triclinic CsInBr3 [P-1, No. 2] | DFT-PBEsol | conduction-band effective mass: 1.03 m₀
monoclinic TeSe5 [C2, No. 5] | DFT-PBEsol (remark: doubtful: the gap is so narrow that the bands may be inverted) | conduction-band effective mass: 0.06 m₀
monoclinic Sc3Ga4AlAs8 [Pm, No. 6] | DFT-PBEsol | conduction-band effective mass: 0.08 m₀
triclinic SbBO3 [P-1, No. 2], freestanding sheet, 2L | DFT (LDA) | conduction-band effective mass: 1.35 m₀
monoclinic ordered ZnSiP0.5SbAs0.5 [C2, No. 5] | DFT-HSE06 | conduction-band effective mass: 0.16 m₀
monoclinic NaSnF2Br [P21/m, No. 11] | DFT-PBEsol (remark: doubtful) | conduction-band effective mass: 0.64 m₀
orthorhombic HfNAt [Pmmn, No. 59] | r2SCAN+rVV10 | conduction-band effective mass: 0.40 m₀
monoclinic Zn6S2SeTe3 [Cm, No. 8] | DFT-PBEsol | conduction-band effective mass: 0.11 m₀